formula	space group	case	functional	result
BBa2FN2	Pnma	fluorine on the nitrogen site, on the 4c site with fractional coordinates (0.31, 0.25, 0.74)	r2SCAN with HSE06 band edges	classical barrier for nonradiative electron capture in the +2 charge state 0.04 eV
Ca8AgZn2	C2/m	-	DFT (r2SCAN)	worst-axis resistivity scaling figure of merit ρ0 × λ 44.0 ×10⁻¹⁶ Ω m²
Ba7LaRh3	R3m	-	r2SCAN+rVV10	magnetic moment at the La site 0.01 Bohr magnetons; magnetic moment at the Rh site -0.01 Bohr magnetons
FeNi3	Cmmm	-	r2SCAN with spin–orbit coupling	orbital magnetic moment of iron with spins along c 0.051 Bohr magnetons; Fe orbital moment for magnetization along the b axis 0.054 Bohr magnetons